First-principles data

CaPd2SiP in I4mm, neutral Si vacancy, 25-atom cell; GGA-PBEsol; density of states N(E) averaged over approximately E<sub>F</sub> ± 0.4 eV 0.449 states/eV per atom
Ru<sub>2</sub>Cu<sub>6</sub>Ni in No. 71; vdW-DF3-opt1; density of states N(E) averaged over approximately E<sub>F</sub> ± 0.4 eV 0.980 states/eV per atom
Ni<sub>8</sub>Pt<sub>3</sub>Mn in No. 10, neutral antisite Ni on the Pt sublattice (Ni<sub>Pt</sub>) (next to 12 Ni), periodic cell with 24 atoms; GGA-PBEsol; density of states N(E) averaged over approximately E<sub>F</sub> ± 0.4 eV 1.436 states/eV per atom; electron spin polarization in an energy window around E<sub>F</sub> -37.10 %; net magnetic moment of the simulation cell (spin only) 18.51 Bohr magnetons; largest on-site spin moment 3.186 Bohr magnetons
ZrTiSi in P31m, neutral Si-on-Ti antisite, 27-atom cell; GGA-PBEsol; density of states N(E) averaged over approximately E<sub>F</sub> ± 0.4 eV 0.680 states/eV per atom
SnGaAuZr in No. 47, neutral Au vacancy (V<sub>Au</sub>), periodic cell with 32 atoms; GGA-PBEsol; density of states N(E) averaged over approximately E<sub>F</sub> ± 0.4 eV 0.444 states/eV per atom
Ni<sub>5</sub>MnP in No. 123; GGA-PBEsol; density of states N(E) averaged over approximately E<sub>F</sub> ± 0.4 eV 0.613 states/eV per atom; electron spin polarization in an energy window around E<sub>F</sub> 38.12 %; largest on-site spin moment 3.325 Bohr magnetons
TcRb<sub>2</sub>Cl<sub>6</sub> in No. 225; GGA-PBEsol; density of states N(E) averaged over approximately E<sub>F</sub> ± 0.4 eV 0.844 states/eV per atom
AlRu<sub>6</sub>Ti<sub>5</sub> in No. 71; HSE12s; density of states N(E) averaged over approximately E<sub>F</sub> ± 0.4 eV 0.235 states/eV per atom
Pt<sub>7</sub>ScCa<sub>2</sub>P<sub>3</sub> in No. 119; r²SCAN; density of states N(E) averaged over approximately E<sub>F</sub> ± 0.4 eV 0.303 states/eV per atom
Pt4InP in P4/mmm, neutral P-on-In antisite, 24-atom cell; GGA-PBEsol; density of states N(E) averaged over approximately E<sub>F</sub> ± 0.4 eV 0.335 states/eV per atom
AuCo<sub>4</sub>Zr in No. 216, neutral antisite Co on the Au sublattice (Co<sub>Au</sub>), periodic cell with 24 atoms; HSE12 (remark: doubtful: the run may have ended in a false, metastable or unconverged electronic or spin state); density of states N(E) averaged over approximately E<sub>F</sub> ± 0.4 eV 0.362 states/eV per atom; electron spin polarization in an energy window around E<sub>F</sub> -7.16 %; net magnetic moment of the simulation cell (spin only) 27.68 Bohr magnetons; largest on-site spin moment 2.042 Bohr magnetons
CuMg<sub>4</sub>O<sub>5</sub> in No. 139, Sb replacing Cu (Sb<sub>Cu</sub>), sublattice concentration 1/5; r²SCAN; density of states N(E) averaged over approximately E<sub>F</sub> ± 0.4 eV 0.076 states/eV per atom; electron spin polarization in an energy window around E<sub>F</sub> -70.77 %; net magnetic moment of the simulation cell (spin only) 1 Bohr magnetons; largest on-site spin moment 0.195 Bohr magnetons
Mo<sub>3</sub>TiZr<sub>2</sub>N<sub>6</sub> in No. 149, neutral Mo vacancy (V<sub>Mo</sub>) (site 2 of 3), periodic cell with 36 atoms; mBEEF; density of states N(E) averaged over approximately E<sub>F</sub> ± 0.4 eV 0.354 states/eV per atom
Ag<sub>4</sub>Sc<sub>3</sub>Ge<sub>2</sub> in No. 157; OFR2; density of states N(E) averaged over approximately E<sub>F</sub> ± 0.4 eV 0.466 states/eV per atom
Al<sub>2</sub>Mo<sub>5</sub>Ti in No. 115; r²SCAN+D3(BJ)-ATM; density of states N(E) averaged over approximately E<sub>F</sub> ± 0.4 eV 0.590 states/eV per atom
ordered W<sub>0.5</sub>Mo<sub>0.5</sub>Si in No. 99, Ta replacing Mo (Ta<sub>Mo</sub>), sublattice concentration 1/8; GGA-PBEsol; density of states N(E) averaged over approximately E<sub>F</sub> ± 0.4 eV 0.321 states/eV per atom
Y<sub>8</sub>NSe<sub>3</sub>S<sub>3</sub> in No. 166, neutral Y vacancy (V<sub>Y</sub>) (5-fold site), periodic cell with 30 atoms; LDA; density of states N(E) averaged over approximately E<sub>F</sub> ± 0.4 eV 0.433 states/eV per atom
IrSc<sub>6</sub>Te<sub>2</sub> in No. 157, Sn replacing Ir (Sn<sub>Ir</sub>), sublattice concentration 1/6; r²SCAN; density of states N(E) averaged over approximately E<sub>F</sub> ± 0.4 eV 0.940 states/eV per atom
VZr<sub>3</sub>N<sub>4</sub> in No. 166; r²SCAN (remark: doubtful: a missing or small moment may come from starting with too little spin, or none); density of states N(E) averaged over approximately E<sub>F</sub> ± 0.4 eV 0.503 states/eV per atom
TaS2 in R-3m; optB88-vdW; density of states N(E) averaged over approximately E<sub>F</sub> ± 0.4 eV 0.481 states/eV per atom
B1 ScSe, Ge replacing Sc (Ge<sub>Sc</sub>), sublattice concentration 1/16; HSE; density of states N(E) averaged over approximately E<sub>F</sub> ± 0.4 eV 0.454 states/eV per atom
LaZn2Al2 in I4/mmm, neutral La interstitial, 25-atom cell; GGA-PBEsol; density of states N(E) averaged over approximately E<sub>F</sub> ± 0.4 eV 0.391 states/eV per atom
Al<sub>6</sub>AgSr in No. 123; HSE; density of states N(E) averaged over approximately E<sub>F</sub> ± 0.4 eV 0.238 states/eV per atom
InGa3 in P4mm; HISS; density of states N(E) averaged over approximately E<sub>F</sub> ± 0.4 eV 0.336 states/eV per atom